Calculated properties

PbTaCSn in R3m was studied in r2SCAN+rVV10, where its E_f equals 0.29 eV/atom.